First-principles data

compound & case & theory & remark & electronic energy change on sublimation (no vibrational terms) [kJ mol⁻¹] & subl. enthalpy (298 K, ΔE_static − 2RT approximation) [kJ mol⁻¹] & D4 London dispersion contribution to the sublimation energy (no vibrations) [kJ mol⁻¹] \\
\hline
solid Zr(C5H5)2(CH6B)Cl (CH6B has SMILES [BH3-]C) & molecular crystal, space group P21/c, 8 formula units per primitive cell & PBE0-D4//rev-vdW-DF2 & the same calculation in rev-vdW-DF2 missed its lab check on differences between like compounds & 102.4 & 97.5 & 92.7 \\